Calculated properties

SevenNet-l3i5 (machine-learned potential) gives Ba₅Sr₄Mg (#123) an elastic constant C44 of 9.70 GPa, a Poisson's ratio (Hill average) of 0.297, a longitudinal speed of sound in a polycrystal of 2.507 km/s, a transverse speed of sound in a polycrystal of 1.346 km/s and an elastic Debye temperature of 116.0 K.
r2SCAN gives a neutral H interstitial in Pd3Sn (I4/mmm) (32-atom cell) a largest shift of a host atom of 0.138 Å.
HSE06 predicts that rock salt magnesium selenide has a median energy of the optical transitions of 6.765 eV.
PBEsol predicts that a (110)-oriented Hf₃TaMn₄ surface (#123) (4.4 Å film) has a mean distance to the nearest neighbour of 2.498 Å, a distance between the film's outermost nuclei of 2.385 Å and a shortest distance between two atoms of 2.417 Å.